Computed values

BaCa4Te5 [C2/m], (31-2) surface; r²SCAN+rVV10; E$_{vac}$ − E$_{VBM}$: 4.77 eV
KSc(CO$_3$)$_2$ (0001) surface [R-3c]; r2SCAN; E$_{vac}$ − E$_{VBM}$: 4.77 eV
marshite (copper monoiodide), (100) facet; r²SCAN+rVV10; E$_{vac}$ − E$_{VBM}$: 5.21 eV; vs measured: CuI (F-43m): ionisation energy 5.2 eV
Li$_{10}$Ca$_2$Te$_3$Se$_4$ (01-13) surface [P-3m1]; r²SCAN+rVV10; E$_{vac}$ − E$_{VBM}$: 4.44 eV
Sr$_3$Zn$_2$Sc$_2$As$_2$O$_5$ (105) surface [I4/mmm]; r2SCAN; E$_{vac}$ − E$_{VBM}$: 2.79 eV
perovskite SrHfS3 [Pnma], (100) surface; r2SCAN; E$_{vac}$ − E$_{VBM}$: 6.31 eV
LaCdAsTe [P-3m1], (0001) surface; r²SCAN+rVV10; E$_{vac}$ − E$_{VBM}$: 6.32 eV
Cu$_4$Si$_4$As$_4$SeS$_3$ (11-20) surface [R3m]; r2SCAN; E$_{vac}$ − E$_{VBM}$: 5.25 eV
Y$_3$AlO$_6$ (121) surface [Pnma]; r2SCAN; E$_{vac}$ − E$_{VBM}$: 5.29 eV
silver plumbite (Ag$_2$PbO$_2$) [C2/c], (211) facet; r2SCAN; E$_{vac}$ − E$_{VBM}$: 5.12 eV
Na$_2$HgTe (111) surface [Fm-3m]; r²SCAN+rVV10; E$_{vac}$ − E$_{VBM}$: 4.00 eV
CdAlAsS (010) surface [Pmn2$_1$]; r2SCAN; E$_{vac}$ − E$_{VBM}$: 5.37 eV